Computed values

compound; space group; method; result
AsCuGeTi; P4/nmm; DFT-r2SCAN; "Ti 3d contribution to N(EF) in states per eV per Ti atom 0.52; Cu 3d contribution to N(EF) in states per eV per Cu atom 0.040; Ge 4s contribution to N(EF) in states per eV per Ge atom 0.022; Ge 4p contribution to N(EF) in states per eV per Ge atom 0.11; As 4s contribution to N(EF) in states per eV per As atom 0.003; As 4p contribution to N(EF) in states per eV per As atom 0.097"
AsBr2La2; P-3m1; r2SCAN+rVV10; "La 5d contribution to N(EF) in states per eV per La atom 0.66; La 4f contribution to N(EF) in states per eV per La atom 0.099; As 4s contribution to N(EF) in states per eV per As atom 0.00; As 4p contribution to N(EF) in states per eV per As atom 0.045; Br 4p contribution to N(EF) in states per eV per Br atom 0.039"
Al2CoNTa3; Fd-3m; DFT-r2SCAN; "Ta 5d contribution to N(EF) in states per eV per Ta atom 0.60; Co 3d contribution to N(EF) in states per eV per Co atom 1.02; Al 3p contribution to N(EF) in states per eV per Al atom 0.096; N 2p contribution to N(EF) in states per eV per N atom 0.11"
HfZr4Fe5; P4/mmm; DFT-r2SCAN; "Hf 5d contribution to N(EF) in states per eV per Hf atom 0.26; Zr 4d contribution to N(EF) in states per eV per Zr atom 0.29; Fe 3d contribution to N(EF) in states per eV per Fe atom 0.39"
Rh3Se8; R-3; DFT-r2SCAN; "Rh 4d contribution to N(EF) in states per eV per Rh atom 0.47; Se 4p contribution to N(EF) in states per eV per Se atom 0.16"
HfRuGa5; P4/mmm; DFT-r2SCAN; "Hf 5d contribution to N(EF) in states per eV per Hf atom 0.49; Ru 4d contribution to N(EF) in states per eV per Ru atom 0.64; Ga 4s contribution to N(EF) in states per eV per Ga atom 0.044; Ga 4p contribution to N(EF) in states per eV per Ga atom 0.21"
In2MgRh2; P4/mbm; DFT-r2SCAN; "Rh 4d contribution to N(EF) in states per eV per Rh atom 0.43; In 5s contribution to N(EF) in states per eV per In atom 0.026; In 5p contribution to N(EF) in states per eV per In atom 0.30"
In2Sc3Ti3; Pm; DFT-r2SCAN; "Sc 3d contribution to N(EF) in states per eV per Sc atom 0.49; Ti 3d contribution to N(EF) in states per eV per Ti atom 0.59; In 5s contribution to N(EF) in states per eV per In atom 0.004; In 5p contribution to N(EF) in states per eV per In atom 0.15"
Ag3AuIn2; Cmmm; DFT-r2SCAN; "Ag 4d contribution to N(EF) in states per eV per Ag atom 0.052; Au 5d contribution to N(EF) in states per eV per Au atom 0.075; In 5s contribution to N(EF) in states per eV per In atom 0.13; In 5p contribution to N(EF) in states per eV per In atom 0.43"
Ni2PdPt6; C2/m; DFT-r2SCAN; "Ni 3d contribution to N(EF) in states per eV per Ni atom 0.31; Pd 4d contribution to N(EF) in states per eV per Pd atom 0.93; Pt 5d contribution to N(EF) in states per eV per Pt atom 0.79"
NiPd2Zn3Zr3; P-62m; DFT-r2SCAN; "Zr 4d contribution to N(EF) in states per eV per Zr atom 1.24; Ni 3d contribution to N(EF) in states per eV per Ni atom 0.45; Pd 4d contribution to N(EF) in states per eV per Pd atom 0.16; Zn 3d contribution to N(EF) in states per eV per Zn atom 0.014"
As3Bi4Se; Pm; r2SCAN+rVV10; "Bi 6s contribution to N(EF) in states per eV per Bi atom 0.012; Bi 6p contribution to N(EF) in states per eV per Bi atom 0.51; As 4s contribution to N(EF) in states per eV per As atom 0.062; As 4p contribution to N(EF) in states per eV per As atom 0.10; Se 4p contribution to N(EF) in states per eV per Se atom 0.16"
Mg2AuGa3; Pmm2; DFT-r2SCAN; "Au 5d contribution to N(EF) in states per eV per Au atom 0.065; Ga 4s contribution to N(EF) in states per eV per Ga atom 0.056; Ga 4p contribution to N(EF) in states per eV per Ga atom 0.35"
AuFe4Hf; F-43m; DFT-r2SCAN; "Hf 5d contribution to N(EF) in states per eV per Hf atom 0.47; Fe 3d contribution to N(EF) in states per eV per Fe atom 0.29; Au 5d contribution to N(EF) in states per eV per Au atom 0.063"
CoFe5Ge6; P2/m; DFT-r2SCAN; "Fe 3d contribution to N(EF) in states per eV per Fe atom 0.63; Co 3d contribution to N(EF) in states per eV per Co atom 0.70; Ge 4s contribution to N(EF) in states per eV per Ge atom 0.027; Ge 4p contribution to N(EF) in states per eV per Ge atom 0.21"
IrSn8Sr4; Pmm2; DFT-r2SCAN; "Sr 4d contribution to N(EF) in states per eV per Sr atom 0.38; Ir 5d contribution to N(EF) in states per eV per Ir atom 0.43; Sn 5s contribution to N(EF) in states per eV per Sn atom 0.048; Sn 5p contribution to N(EF) in states per eV per Sn atom 0.40"
BaPt2Ge2; Cmcm; DFT-r2SCAN; "Ba 5d contribution to N(EF) in states per eV per Ba atom 0.19; Pt 5d contribution to N(EF) in states per eV per Pt atom 0.17; Ge 4s contribution to N(EF) in states per eV per Ge atom 0.048; Ge 4p contribution to N(EF) in states per eV per Ge atom 0.29"
BLa2Pt5; I4mm; DFT-r2SCAN; "La 5d contribution to N(EF) in states per eV per La atom 0.16; La 4f contribution to N(EF) in states per eV per La atom 0.034; Pt 5d contribution to N(EF) in states per eV per Pt atom 0.15; B 2p contribution to N(EF) in states per eV per B atom 0.22"
Fe4Sb3; C2/m; DFT-r2SCAN; "Fe 3d contribution to N(EF) in states per eV per Fe atom 0.48; Sb 5s contribution to N(EF) in states per eV per Sb atom 0.035; Sb 5p contribution to N(EF) in states per eV per Sb atom 0.30"
SrPd2Au3; P6/mmm; DFT-r2SCAN; "Sr 4d contribution to N(EF) in states per eV per Sr atom 0.17; Pd 4d contribution to N(EF) in states per eV per Pd atom 0.17; Au 5d contribution to N(EF) in states per eV per Au atom 0.076"
GaLa4Rh; C2/c; DFT-r2SCAN; "La 5d contribution to N(EF) in states per eV per La atom 0.78; La 4f contribution to N(EF) in states per eV per La atom 0.083; Rh 4d contribution to N(EF) in states per eV per Rh atom 0.22; Ga 4s contribution to N(EF) in states per eV per Ga atom 0.036; Ga 4p contribution to N(EF) in states per eV per Ga atom 0.41"
YbCmO4; R-3m; DFT-r2SCAN; "Yb 5d contribution to N(EF) in states per eV per Yb atom 0.054; Yb 4f contribution to N(EF) in states per eV per Yb atom 0.49; curium 6d projected DOS at the Fermi energy per eV per curium atom 0.029; curium 5f projected DOS at the Fermi energy per eV per curium atom 1.04; O 2p contribution to N(EF) in states per eV per O atom 0.60"
Ga4NiRh2Sr; R-3m; DFT-r2SCAN; "Sr 4d contribution to N(EF) in states per eV per Sr atom 0.42; Ni 3d contribution to N(EF) in states per eV per Ni atom 0.48; Rh 4d contribution to N(EF) in states per eV per Rh atom 0.54; Ga 4s contribution to N(EF) in states per eV per Ga atom 0.038; Ga 4p contribution to N(EF) in states per eV per Ga atom 0.30"
BaInPt2; R-3m; DFT-r2SCAN; "Ba 5d contribution to N(EF) in states per eV per Ba atom 0.28; Pt 5d contribution to N(EF) in states per eV per Pt atom 0.23; In 5s contribution to N(EF) in states per eV per In atom 0.060; In 5p contribution to N(EF) in states per eV per In atom 0.41"